Calculated properties

ZnInAlTe4 [I-4] by r2SCAN+rVV10 -> mean phonon frequency (Zn) 135 cm-1, mean phonon frequency (In) 118 cm-1, mean phonon frequency (Al) 280 cm-1, mean phonon frequency (Te) 105 cm-1
vacancy-ordered double perovskite Rb₂ZrCl₆ by r2SCAN+rVV10 -> mean phonon frequency (Rb) 59 cm-1, mean phonon frequency (Zr) 180 cm-1, mean phonon frequency (Cl) 160 cm-1
ordered Mg₀.₂₅Zn₀.₇₅O [No. 31] by DFT-r2SCAN -> computed non-polar reference's band gap 1.76 eV
Li₃PrBi₂ [No. 164], p-type carriers by r2SCAN + SOC (remark: The undoped crystal's own electrons and holes change the coefficient by 10 μV/K or more up to 10²⁰ per cm³ at 300 K, up to 10²⁰ at 600 K and up to 10²⁰ at 900 K, and the second set's often at heavier doping and lower temperature too. Those values, of which some even have their sign reversed, hang on the overlap, and on giving electrons and holes the same relaxation time. r2SCAN can close a real gap. In the DFT code and without spin-orbit coupling, HSE06 gives these bands no gap) -> highest power factor over relaxation time (300 K) 2.2 ×10¹⁰ W/(m K² s), highest power factor over relaxation time (600 K) 8.8 ×10¹⁰ W/(m K² s), highest power factor over relaxation time (900 K) 19 ×10¹⁰ W/(m K² s)
SrHCl [No. 129], conduction electrons by r2SCAN + SOC -> Seebeck coefficient at 900 K (doping 1e+18 per cm³) -563 μV/K, Seebeck coefficient at 900 K (doping 1e+19 per cm³) -366 μV/K, Seebeck coefficient at 900 K (doping 1e+20 per cm³) -180 μV/K
AuInGeS₃ [No. 63] by r2SCAN + SOC (remark: The undoped crystal's own electrons and holes change the coefficient by 10 μV/K or more up to 10¹⁸ per cm³ at 900 K, and the second set's often at heavier doping and lower temperature too. Those values hang on the gap, and on giving electrons and holes the same relaxation time. r2SCAN usually makes a gap too narrow. HSE06 gives these bands a gap of 1.23 eV) -> undoped carriers of each sign (600 K) 7.8e+15 per cm³, undoped carriers of each sign (900 K) 2.8e+17 per cm³
ordered W₀.₈₇₅Mo₀.₁₂₅Se₂ [No. 187] by r2SCAN and r2SCAN+rVV10 (remark: signs depend on the cell's orientation) -> electrons' part of the Pockels coefficient (r22) -0.04 pm/V
CsK₂PdF₅ [No. 127] by DFT-r2SCAN -> highest polar longitudinal frequency 570 cm-1